Computed values

| crystal | space group | system | functional | remark | surface formation energy [J m-2] |
|---|---|---|---|---|---|
| Ag2AuGaF6(0 1 0) | C2/m | film thickness 12.8 Å | r2SCAN+D3(BJ)-ATM | doubtful: it includes the strain energy of another functional's geometry | 0.39 |
| HfTi2Si2(1 0 1) | P4/mbm | film thickness 6.0 Å | HSE | doubtful: it includes the strain energy of another functional's geometry | 2.49 |
| Mg4Sc5Al(1 1 0) | P4/mmm | film thickness 9.9 Å | HISS | doubtful: it includes the strain energy of another functional's geometry | 1.26 |
| V2Sn | I4/mmm | (100) surface, 8.1 Å film | HSE | doubtful: it includes the strain energy of another functional's geometry | 2.06 |
| TiW | Cmme | (110) surface, 7.7 Å film | BEEF-vdW | doubtful: it includes the strain energy of another functional's geometry | 2.77 |
| TiCoNi2Al2(0 1 0) | Cmmm | film thickness 6.2 Å | HISS | doubtful: it includes the strain energy of another functional's geometry | 1.64 |
| Fe2NiGa(1 0 0) | I4/mmm | film thickness 5.2 Å | GGA-PBEsol | - | 2.36 |
| LaSc2Rh9(1 0 0) | C2/m | film thickness 12.6 Å | r²SCAN | doubtful: it includes the strain energy of another functional's geometry | 1.92 |